DFT results

Compound & Case & Theory & Remark & Result \\
\hline
H$_{3}$PO$_{4}$-assisted aqueous reaction of H2O with the ring cluster Si(NH$_{2}$)$_{2}$NH(SiH$_{2}$NH) (a model of silicon nitride) that breaks the Si–N bond of Si(NH$_{2}$)$_{2}$-NH & 3 extra explicit H2O, [etchant] = 1 M, associative pathway & ωB97M-V/C-PCM//B3LYP-D4 & this method missed its lab check; in ωB97M-V/SMD it lies below a neighboring minimum, so is no barrier from that side & ΔG of TS2 vs. separated reactants (H transfer, 25 °C) -3.8 kJ/mol; ΔG(isolated reactants → H-transfer TS4) at 25 °C -36.7 kJ/mol; Gibbs free energy of TS5 (H transfer) relative to the separated reactants at 25 °C -69.5 kJ/mol \\
Pt(111)/Pca2_1-Hf$_{0.5}$Zr$_{0.5}$O$_{2}$(111)/Pt(111) junction in short circuit & 6 cation planes thick, ordered alloy, fcc Pt strained to fit the film, abrupt single-domain model, polarization counted from cubic fluorite, with 1/2 O removed for each outermost cation at its top interface, polarized away from the top interface & r2SCAN+rVV10 & not checked against measurements & out-of-plane electric field in the film (negative when opposite to the polarization) 1.5 MV/cm \\